DFT results

Al4AsPSb2 [#1]
functional: DFT (LDA)
mean electron effective mass: 0.15 electron masses